Simulation summary

DFT (r2SCAN) run on YAuZnIn [F-43m] finished: average imaginary part of the interband relative permittivity (800–2500 nm) = 26
DFT (r2SCAN) run on MgZrInAl [Pmmm] finished: average imaginary part of the interband relative permittivity (800–2500 nm) = 17
DFT (r2SCAN) run on PdPt [Pmmn] finished: average imaginary part of the interband relative permittivity (800–2500 nm) = 55
DFT (r2SCAN) run on Ag2Au9Al4 [P-3m1] finished: average imaginary part of the interband relative permittivity (800–2500 nm) = 49